Simulation summary

AlH3Cl adsorbed on the Al/Ir termination of IrAl(110) | rev-vdW-DF2 (remark: a bond is so stretched that an adsorbate may be little more than its pieces) | shortest bond from adsorbate Al to surface Ir: 2.56 Å | shortest bond from adsorbate Al to surface Al: 2.90 Å | shortest bond from adsorbate Cl to surface Al: 2.53 Å | shortest bond from adsorbate H to surface Ir: 1.64 Å | Al-Cl bond length within the adsorbate: 2.25 Å | longest Al-H bond length within the adsorbate: 2.02 Å